First-principles data

1. GaTi2Sn8TaO16 (space group C222): r²SCAN+U D_calc 5.89 g/cc
2. NdOsSi (space group P4/nmm): r²SCAN+rVV10 D_calc 9.79 g/cc, E_hull (compound itself excluded from the hull) -32 meV atom⁻¹, density of states at the Fermi level 0.66 per eV per atom
3. LiCo2Ge (space group Fm-3m): r²SCAN D_calc 7.61 g/cc, E_hull (compound itself excluded from the hull) 95 meV atom⁻¹, atomisation energy per atom 3.80 eV atom⁻¹, density of states at the Fermi level 0.33 per eV per atom
4. LaY5W4Sb2O24 (space group P2): r²SCAN D_calc 6.92 g/cc, atomisation energy per atom 6.51 eV atom⁻¹
5. BaPd2Se3 (space group P2_12_12_1): r²SCAN D_calc 6.05 g/cc, atomisation energy per atom 3.98 eV atom⁻¹
6. La15Pt44B16 (space group P4/mmm): r²SCAN D_calc 14.31 g/cc, E_hull (compound itself excluded from the hull) 47 meV atom⁻¹, atomisation energy per atom 6.37 eV atom⁻¹, density of states at the Fermi level 0.23 per eV per atom
7. LiBaAgSnS4 (space group I-4): r²SCAN+rVV10 D_calc 4.31 g/cc, E_hull (compound itself excluded from the hull) 3 meV atom⁻¹, atomisation energy per atom 4.04 eV atom⁻¹
8. K3NaZn12O14 (space group Pm): r²SCAN+rVV10 D_calc 4.96 g/cc, E_hull (compound itself excluded from the hull) 20 meV atom⁻¹, atomisation energy per atom 3.75 eV atom⁻¹